Compound; Symmetry; System; Functional; Result
NbAg5; P4/mmm; keeping the ZrAg5 lattice; PBEsol+DMFT; "max. long-lived d moment (PM state) 0.259 Bohr magnetons; maximum instantaneous local moment of a d shell 1.835 Bohr magnetons; m*/m_band 1.123"
CaTi2O4; Cmcm; -; PBEsol+DMFT; "max. long-lived d moment (PM state) 0.224 Bohr magnetons; maximum instantaneous local moment of a d shell 1.335 Bohr magnetons; m*/m_band 1.436"
NbPdSi; Pnma; -2.4% biaxial strain in the (010) plane; PBEsol+DMFT; "max. long-lived d moment (PM state) 0.106 Bohr magnetons; maximum instantaneous local moment of a d shell 1.746 Bohr magnetons; m*/m_band 1.107"
ZrNb3CrN5; Imm2; -; PBEsol+DMFT; "max. long-lived d moment (PM state) 2.384 Bohr magnetons; maximum instantaneous local moment of a d shell 2.809 Bohr magnetons"